First-principles data

single Mg adatom at an A step (with a square microfacet) of Ir(111) by transition-state theory on RPBE with r²SCAN+rVV10's prefactor (remark: the same calculation in r2SCAN+rVV10 missed its lab check on barriers; only a scale, as the barrier is under 3 kT) => single-path rate of terrace migration by hopping at 250 °C 2.8e+11 s⁻¹, single-path rate of terrace migration by hopping at 400 °C 4.8e+11 s⁻¹
single Ru adatom at an A step (with a square microfacet) of Au(111) by transition-state theory on r²SCAN+rVV10 (remark: this method missed its lab check on barriers; the adatom is metastable, as it's lower once it enters or rearranges the surface) => single-path rate of terrace migration by hopping at 25 °C 2.4e+09 s⁻¹, single-path rate of terrace migration by hopping at 100 °C 9.6e+09 s⁻¹, single-path rate of terrace migration by hopping at 250 °C 4.6e+10 s⁻¹, single-path rate of terrace migration by hopping at 400 °C 1.1e+11 s⁻¹